## CdTe, Ir at the Cd position
DD-RSH-CAM results
Ir–Te nearest-neighbour bond length for charge +2: 2.55 Å
Ir displacement from the ideal lattice site, charge state +2: 0.05 Å
Ir–Te nearest-neighbour bond length for charge 0: 2.66 Å
Ir displacement from the ideal lattice site, charge state 0: 0.06 Å
Ir–Te nearest-neighbour bond length for charge -1: 2.63 Å
Ir displacement from the ideal lattice site, charge state -1: 0.24 Å

## Mg3CdTe4 (space group P-43m), Ir on Mg's site, an ordered alloy
DD-RSH-CAM results
Ir–Te nearest-neighbour bond length for charge -1: 2.66 Å
Ir displacement from the ideal lattice site, charge state -1: 0.30 Å